## marcasite-type FeSe2 in Pnnm, -1.2% biaxial strain in the (100) plane
TASK results
calculated smallest direct gap: 1.309 eV

## Sn3Si5 in P-4m2
HSE06@PBE results
calculated smallest direct gap: 0.702 eV